Simulation summary

formula & symmetry & system & functional & remark & result \\
\hline
amorphous In-Ga-Zn-O (In:Ga:Zn = 1:2:1) & - & Zn atom (bonded to 4 O; to 5 O without the defect; 2.38 Å from the defect) at interstitial H (charge -1; as a hydroxyl; nearest metals Zn at 2.3 Å, Zn at 2.4 Å, Ga at 2.6 Å, Zn at 2.8 Å and Ga at 3.1 Å) & DFT (r2SCAN) & not checked against measurements; a learned potential made the glass; metals trap two of the electrons, and in HSE06 such forms are almost never as stable as charge +1; without the cell's charged background, about 0.2 eV higher per unit of positive charge; with the core hole its sign may differ & Zn 1s BE shift (initial state only) vs. mean Zn BE of the defect-free film 0.06 eV; Zn 1s binding energy shift without final-state effects, relative to the same atom in the absence of the defect -0.29 eV \\
Ni3Si & Pm-3m & dissolved Fe, rich limits set by the pure elements or spontaneous vacancies, ignoring other compounds & optB86b-vdW on r2SCAN geometries & not checked against measurements & equilibrium E$_{a}$ for interstitial diffusion from the ground-state site, Ni-rich 4.05 eV; equilibrium E$_{a}$ for interstitial diffusion from the ground-state site, Si-rich 4.16 eV \\
V_O–N complex near the a-HfO$_{2}$/a-InGaZn$_{4}$O$_{7}$ interface & - & within non-crystalline HfO$_{2}$, 0.2 Å from interface no. 1 & TASK & one site in one model; includes a wider rearrangement of the stack; the same calculation in HSE06 missed its lab check & thermodynamic transition level ε(+4/+2) relative to the valence band maximum of amorphous InGaZn$_{4}$O$_{7}$ 0.68 eV; thermodynamic transition level ε(+2/+1) relative to the valence band maximum of amorphous InGaZn$_{4}$O$_{7}$ 1.58 eV; thermodynamic transition level ε(+1/-1) relative to the valence band maximum of amorphous InGaZn$_{4}$O$_{7}$ 1.65 eV \\
Si–H oxidation in SiH(SiH$_{3}$)$_{2}$–H (Si cluster model) by H$_{2}$O$_{2}$(aq) & - & 1 M etchant plus 2 more explicit water molecules, one-step oxidation channel, not the lowest channel identified & ωB97M-V/C-PCM//B3LYP-D4 & this method missed its lab check; a closed shell was kept, though an open one is lower; probably too high, as this functional overestimates saddles with a long O-O bond & effective activation Gibbs energy at 25 °C (maximum rise above the lowest preceding minimum, reactants included) 184.7 kJ/mol \\
GaN(0001), with three Cl for every four top Ga atoms & - & reaction Ga* + Cl* + H2O(g) → Ga(OH)* + HCl(g) at a top Ga atom (originally bonded to 3 N and 2 Cl), 1.05 nm² cell & r2SCAN+rVV10 & not checked against measurements; the polar slab has an unscreened field & reaction energy of ligand uptake 0.12 eV \\
amorphous In-Ga oxide (In:Ga = 1:5) & - & 60 Ga atoms, defect-free, quenched sample 6 & DFT (r2SCAN) & not checked against measurements; a learned potential made the glass & SD over atoms of the Ga 1s chemical shift (initial state) 0.29 eV; minimum initial-state Ga 1s binding energy shift relative to the mean -0.73 eV; maximum ΔE$_{B}$(Ga 1s) (initial-state, relative to the atoms' mean) 0.55 eV \\
isolated Si adatom on C11b-phase WSi$_{2}$(103) with Si/W termination & - & bulk-terminated surface & r2SCAN + transition-state theory with r2SCAN vibrations & this method missed its lab check on pure metals' adatoms; this ideal face wouldn't be stable in equilibrium & log10 D$_{defect}$ (cm²/s) at 300 °C, ⊥ [010] -9.6 \\
Co-for-Si substitution at the (101) twin boundary of MnP-structure NiSi & - & boundary loaded with 1.98 solute atoms per nm² & r2SCAN + Landauer transport & this method missed its lab check on pure metals' clean boundaries; a lower structure may exist; what a magnetic solute adds depends strongly on the functional; may not be converged & specific resistance for spin-up electrons 5.24 fΩ m²; spin-resolved specific resistance (spin down) 6.29 fΩ m² \\
cubic BP & - & Co interstitial, defect charge +1, spin magnetic moment 2 μ$_{B}$ & DFT (PBEsol) & from a small supercell, whose images affect the defect strongly & direction-independent on-site spring constant k of cobalt 11.5 eV/Å² \\
β-Ga$_{2}$O$_{3}$ & - & Al–Mg complex (Al$_\text{Ga}$–Mg$_\text{Ga}$), charge +1, spin 1, on the Ga site with 6 O at a mean 2.00 Å and the Ga site with 6 O at a mean 2.00 Å, about C1 symmetry, nucleus: Ga with 6 O at 1.93 to 2.11 Å, 2.11 Å from the atom with the most spin & hybrid DFT (HSE06) & the isotropic part lacks core polarization & gallium-69 hyperfine parameter along the principal axis of weakest coupling -19.0 MHz; intermediate-magnitude principal value of the ⁶⁹Ga hyperfine tensor -19.4 MHz; ⁶⁹Ga A-tensor eigenvalue of largest magnitude -19.7 MHz \\
TiAlN$_{2}$ & I4$_{1}$/amd, #141 & diffusion of interstitial Ta, ordered phase of the alloy & optB86b-vdW on r2SCAN geometries & not checked against measurements; a lower path may be missing & 3D migration barrier 3.60 eV; transition-state solution energy of Ta, highest saddle, vs. elemental bulk Ta 11.92 eV \\
MgO & - & Re substitutional on Mg, total spin moment of 1 μB in the +4 charge state and 2 μB in the +3 charge state & HISS & an unsure charge correction; such values missed their lab check & vertical emission energy for radiative electron capture at charge state +4 5.96 eV; vertical photoionisation energy for hole release from charge state +4 1.85 eV \\
θ-Al2O3 & C2/m & vacancy of Al, on the Al site with 4 O neighbours at a mean 1.77 Å, net spin 1 μB at charge -2 and 0 μB at charge -3 & r2SCAN + one-dimensional multiphonon theory with HSE06 coupling & an unsure charge correction; from an extrapolated curve; near or past the s-wave limit, so it only shows fast capture; such values missed their lab check badly, and real capture can be far faster & hole capture cross-section σ$_{p}$ at 300 K via direct multiphonon emission, defect charge q = -3 before capture 1.3e-13 cm² \\
(111)Si/Si$_{3}$N$_{4}$ structure & - & Si atom (bonded to 4 N at 1.66 to 1.82 Å; 2.3 Å from the defect's centre; 4.6 Å into the amorphous Si3N4 from the interface) at interstitial H (charge +1; 3.3 Å into the amorphous Si3N4 from the interface) in a stack & PBEsol ΔSCF on HSE06 geometries & atoms' shifts narrowly missed their lab check; one small model of the interface; the frozen core made Si's shifts 12% too large in test molecules; includes this model's interface dipole & Si 2p binding energy shift with respect to the average in the interior of defect-free silicon 2.99 eV; ΔE$_{init}$(Si 2p) relative to the mean binding energy inside the defect-free Si 1.57 eV; Si 2p BE shift due to core-hole screening, relative to the mean line inside the Si in the absence of the defect 1.42 eV \\
α-cristobalite SiO$_{2}$(101) surface with 4.9 single silanol groups per nm² & - & band of the Si-O stretch of O bonded to Si and W (mixed with the W-O stretch of O bonded to Si and W; one mode per cell) at the reacting site after the step O-SiMe3* + WF6 → O-WF5* + SiMe3F (earlier: SiMe3(NMe2) binds at O-H and loses NMe2 as HNMe2), slab model with a cell area of 1.6 nm² & DFT (PBEsol) & not checked against measurements; the product may have lower forms & IR intensity per cell with the field normal to the surface 570 km/mol \\
RhH(PF$_{3}$)$_{4}$* → RhH(PF$_{3}$)$_{3}$* + PF$_{3}$* on Rh(111) with 1.9 PF$_{3}$/nm² preadsorbed & - & periodic surface cell of 1.57 square nanometres & rev-vdW-DF2 & - & d(Rh–P) at the transition state for the bond being cleaved 2.80 Å; magnitude of the TS imaginary frequency with the slab atoms held fixed 55 cm⁻¹; net adsorbate charge at the transition state from Bader analysis -0.43 e; E$_{ZPE}$(TS) − E$_{ZPE}$(IS) 0.00 eV \\
amorphous SiOₓ with x = 1.5 (modelled as Si44O66) & - & one N2 molecule, at one cell's bottleneck, in a ring of 7 Si and 7 O atoms, centred 2.27 Å from the nearest atom of the undisturbed glass, closest contact N to O 2.54 Å & rev-vdW-DF2 on r2SCAN+rVV10 geometries & not checked against measurements; the glass is a bond-switching model; the top is approximate, as no saddle converged & E$_{a}$ for permeation (highest transition state on the easiest route through the glass vs. the free gas) 1.03 eV \\
Al-doped polar orthorhombic Hf$_{0.25}$Zr$_{0.75}$O$_{2}$ (Pca2₁) with Al on 6.25% of cation sites and charge-compensating vacancies on 1.56% of O sites & - & no applied stress, one quasirandom Zr$_{23}$Hf$_{7}$Al$_{2}$O$_{63}$ supercell, lowest-energy route found for polarity inversion of 32 f.u., path unconstrained & r2SCAN+rVV10 & not checked against measurements & transition-state energy for polarization switching, relative to the initial polar state 27.6 meV per formula unit \\
C & Fd$\bar{3}$m, #227 & Li on a lattice site, charge -1, spin 1, about Cs symmetry, nucleus: C with 3 C at 1.47 to 1.50 Å and 1 Li at 1.71 Å, 2.84 Å from the atom with the most spin & hybrid DFT (HSE06) & - & smallest-magnitude principal value of the ¹³C hyperfine tensor 17.5 MHz; ¹³C hyperfine principal value A$_{2}$ (intermediate in magnitude) 17.8 MHz; ¹³C hyperfine principal value A$_{zz}$ (largest in magnitude) 66.7 MHz; core contribution to A$_{iso}$(¹³C) -18.7 MHz \\
F on N's site with added H near the interface of Al2O3 on GaN(0001) & - & Al$_{2}$O$_{3}$/GaN interface 1, gallium-polar (0001) orientation of the GaN, 0.4 Å into the GaN & hybrid DFT (HSE06) & one site in one model; includes a wider rearrangement of the stack; this method missed its lab check & thermodynamic charge transition level ε(+1/-1) referenced to the GaN valence band maximum 3.05 eV \\
orthorhombic Hf$_{0.5}$Zr$_{0.5}$O$_{2}$ (space group Pbca, antipolar) & - & in-plane cell vectors of the polar phase's (101) plane scaled by +3% biaxial strain, own orientation of lowest energy, one special quasi-random Hf$_{16}$Zr$_{16}$O$_{64}$ cell & HSE06 on r2SCAN+rVV10 geometries & not checked against measurements & highest occupied level relative to that of the polar Pca2_1 film, aligned at the anions -0.08 eV; conduction-band-minimum shift from the polar Pca21 film's value, anion-aligned -0.18 eV \\
V_O–S complex near the a-HfO$_{2}$/a-In$_{2}$O$_{3}$ interface & - & within non-crystalline HfO$_{2}$, 5.4 Å from interface no. 1 & hybrid DFT (HSE06) & one site in one model; one charge is only metastable; the defect moves or rebonds away from this site; includes a wider rearrangement of the stack; an unsure charge correction; its depth differs with its charge; this method missed its lab check & thermodynamic transition level ε(+6/0) relative to the valence band maximum of amorphous In$_{2}$O$_{3}$ 2.19 eV; thermodynamic transition level ε(+4/+3) relative to the valence band maximum of amorphous In$_{2}$O$_{3}$ 2.95 eV \\
clean Si$_{0.5}$Ge$_{0.5}$(100)-p(2×2) with buckled dimers & - & C atom (in C4H12NSi; bonded to 3 H and N; one of 2 alike) of reacted SiMe2(NMe2)2 (split into C4H12NSi (on Ge and Si) and C2H6N (on Si)), adsorbed at an areal density of 0.82/nm² & r2SCAN ΔSCF on r2SCAN+rVV10 geometries & not checked against measurements; one random arrangement of the alloy; other products may be lower & change in C 1s binding energy from that of C bonded to one N and 3 H in bis(dimethylamino)dimethylsilane vapour -0.07 eV \\
amorphous In-Zn oxide (In:Zn = 1:2) & - & O atom (bonded to 4 Zn at 1.92 to 2.04 Å), defect-free, quenched sample 7 & LAK on r2SCAN geometries & such values missed their lab check; a learned potential made the glass & ¹⁷O quadrupole coupling C_Q (eQV_zz/h) -1.05 MHz \\
bare (111) face of Cu$_{2}$O & - & C atom (in C5HF6O2; bonded to H and 2 C) of reacted hexafluoroacetylacetone (enol) (split into C5HF6O2 (on Cu) and H (on O)), adsorbed at an areal density of 0.81/nm² & r2SCAN ΔSCF on r2SCAN+rVV10 geometries & not checked against measurements; another termination may be more stable; the surface is metastable, as it has a lower form; includes a rearrangement of the slab; other products may be lower & initial-state part of the C 1s shift (relative to C bonded to H and 2 C in gaseous Hhfac) -0.03 eV \\
a-GaZnO (Ga:Zn = 1:2) & - & O atom (bonded to 4 Zn; 3.89 Å from the defect) at interstitial H (charge -1; as H on metal; nearest metals Zn at 1.6 Å, Zn at 2.0 Å, Zn at 2.7 Å, Zn at 2.9 Å and Zn at 3.0 Å) & HSE06 on r2SCAN geometries & such values missed their lab check; a learned potential made the glass; usually not the lowest form at this charge; includes a lasting rearrangement of the glass & ¹⁷O quadrupole coupling C_Q (eQV_zz/h) 1.28 MHz \\
polar orthorhombic HfO$_{2}$ & Pca2$_{1}$, #29 & Zr substitutional on Hf, charge -1, spin 1/2, about C1 symmetry, nucleus: Hf with 7 O at 2.07 to 2.34 Å, 3.27 Å from the atom with the most spin & r2SCAN on HSE06 geometries & hardly checked against measurements for such a metal; the electron may be partly the host's own; the isotropic part lacks core polarization & isotropic hyperfine coupling constant of ¹⁷⁷Hf -21.7 MHz; ¹⁷⁷Hf anisotropic hyperfine parameter b (A∥ = a + 2b) 2.23 MHz \\
intermediate species in Si–Ge bond rupture via HF attack on Si(OH)F$_{2}$-GeH$_{3}$ (a molecular model of SiGe) in aqueous medium & - & 3 further explicit waters, etchant at 1 mol/L, associative path; at this point: adduct & B3LYP-D4/C-PCM & - & r(Si–Ge_leaving) 2.392 Å \\
5-coordinated surface site of ScF$_{3}$ (100) & - & reaction Sc* + 3 F* + 2 Hacnac(g) → Sc vacancy + ScF(acnac)2(g) + 2 HF(g) (acnac = 4-iminopent-2-en-2-olate) at a top Sc atom (originally bonded to 5 F), in-plane supercell area: 1.62 nm2 & HSE06-D3(BJ)//r2SCAN+rVV10 & r2SCAN+rVV10 missed its lab check on which materials etch; includes a rearrangement of the surface; the vacancy's form may be peculiar to r2SCAN+rVV10 & overall reaction energy, normalized per atom removed 5.11 eV \\
reaction Al(hfac)Cl2* → AlCl2* + hfac* on Al/Cu-terminated η2-CuAl(001) (axes b < c < a) & - & hfac: hexafluoroacetylacetonate & optB88-vdW//rev-vdW-DF2 & the same calculation in rev-vdW-DF2 missed its lab check & transition-state energy relative to the adsorbed reactant 1.49 eV; transition-state energy referenced to the vapour-phase reactant -1.93 eV \\
amorphous In-Ga-Zn-O (In:Ga:Zn = 4:1:1) & - & O atom (bonded to 4 In; 3.07 Å from the defect) at an O vacancy with one H 4.2 Å away (charge -1; as H on metal; the missing O was bonded to 1 In and 2 Ga; the metals nearest to the vacant site are Zn at 1.7 Å, In at 1.8 Å, In at 2.3 Å, In at 2.4 Å and Ga at 3.5 Å) & DFT (r2SCAN) & not checked against measurements; a learned potential made the glass; metals trap two of the electrons, and in HSE06 such forms are almost never as stable as charge +1; without the cell's charged background, about 0.2 eV higher per unit of positive charge; with the core hole its sign may differ & O 1s BE shift (initial state only) vs. mean O BE of the defect-free film 0.32 eV; O 1s binding energy shift without final-state effects, relative to the same atom in the absence of the defect -0.12 eV \\
reaction MoO2Br2(g) + 2 (CH3)2NNH2(g) → MoN(s) + Br2(g) + 2 HCN(g) + 2 CO(g) + 7 H2(g) + 1/2 N2(g) & - & - & optB88-vdW//rev-vdW-DF2 & this method missed its lab check, putting depositions too far uphill & ΔE$_{el}$ for the reaction 6.90 eV; Gibbs reaction energy at 200 °C, all gases at 1 bar each -0.81 eV; Gibbs reaction energy at 300 °C, all gases at 1 bar each -2.05 eV; Gibbs reaction energy at 400 °C, all gases at 1 bar each -3.31 eV \\